Simulation summary

Within RPBE, hexagonal Ti₃AlC₂ (titanium aluminum carbide) (P6₃/mmc, #194) (remark: doubtful: it includes the strain energy of another functional's geometry) is found to have a formation enthalpy of -0.79 eV atom⁻¹. Within PBEsol, rhombohedral LaYLuScO₆ (R3, #146) is found to have a formation enthalpy of -3.50 eV atom⁻¹. Within PET-MAD-S 1.6 (machine-learned potential), monoclinic Na₄GeCS₆ (Cm, #8) is found to have a formation enthalpy of -0.76 eV atom⁻¹. Within PBEsol, cubic ordered Sn₀.₅Si₀.₅O₂ (F4̄3m, #216) is found to have a formation enthalpy of -1.99 eV atom⁻¹. Within r2SCAN, trigonal MgCd₂Zn₃O₆ (magnesium cadmium zinc oxide) (P3m1, #156) (remark: doubtful: it includes the strain energy of another functional's geometry) is found to have a formation enthalpy of -1.66 eV atom⁻¹. monoclinic Pb₆S₃Se₂Te (P2/m, #10) was studied in LDA (remark: doubtful: it includes the strain energy of another functional's geometry), where its formation enthalpy equals -0.50 eV atom⁻¹. orthorhombic Cd₃SeTe₂ (Imm2, #44) was studied in SevenNet-0 (machine-learned potential), where its formation enthalpy equals -0.53 eV atom⁻¹. cubic LiPt₂Ge (lithium platinum germanide) (Fm3̄m, #225) was studied in rev-vdW-DF2, where its formation enthalpy equals -0.47 eV atom⁻¹. Within r2SCAN, awaruite (Ni₃Fe) (remark: doubtful: it includes the strain energy of another functional's geometry) is found to have a formation enthalpy of -0.12 eV atom⁻¹. Within PBE, BiFeO3 (Pm-3m) (remark: doubtful: it includes the strain energy of another functional's geometry) is found to have a formation enthalpy of -1.07 eV atom⁻¹. rhombohedral YSc₃P₄ (yttrium scandium phosphide) (R3̄m, #166) was studied in PBEsol, where its formation enthalpy equals -1.56 eV atom⁻¹. Within PBE, a freestanding sheet of TaMoTe₄ (tantalum molybdenum telluride) is found to have a formation enthalpy of -0.30 eV atom⁻¹. orthorhombic Tm₉Mn₄C (thulium manganese carbide) (Cmcm, #63) was studied in PBE, where its formation enthalpy equals 0.05 eV atom⁻¹. rhombohedral InNbCS (R3m, #160) was studied in r2SCAN, where its formation enthalpy equals -0.29 eV atom⁻¹. hexagonal intermetallic CdGa₅ (P6̄m2, #187) was studied in PBEsol, where its formation enthalpy equals 0.04 eV atom⁻¹. Within PBEsol, orthorhombic Ti₃VSi₄ (titanium vanadium silicide) (Pmmm, #47) is found to have a formation enthalpy of -0.55 eV atom⁻¹. Pb2LaNbO6 (C2/m) was studied in MACE-MPA-0 (machine-learned potential), where its formation enthalpy equals -2.37 eV atom⁻¹. LiCu2P2 (I4/mmm) was studied in PBE+D3(BJ), where its formation enthalpy equals -0.34 eV atom⁻¹. Within LDA, hexagonal WReS₂Se₂ (P6̄m2, #187) (remark: doubtful: it includes the strain energy of another functional's geometry) is found to have a formation enthalpy of -0.57 eV atom⁻¹. Within PET-OMat-S (machine-learned potential), AgNiAl2 (R3m) is found to have a formation enthalpy of -0.08 eV atom⁻¹. monoclinic SnSi₄C (Cm, #8) was studied in MACE-MPA-0 (machine-learned potential), where its formation enthalpy equals 0.34 eV atom⁻¹. Within PBEsol, fluorite TiO₂ is found to have a formation enthalpy of -2.91 eV atom⁻¹. Experimentally, TiO2 (rutile, P42/mnm) has a formation enthalpy of -945 kJ/mol, or -3.26 eV/atom (298.15 K). Within PBE, cubic HfSi₂ (hafnium silicide) (Fm3̄m, #225) (remark: doubtful: it includes the strain energy of another functional's geometry) is found to have a formation enthalpy of 0.25 eV atom⁻¹. tetragonal intermetallic TiRuIrAl (P4mm, #99) was studied in PBEsol, where its formation enthalpy equals -0.87 eV atom⁻¹.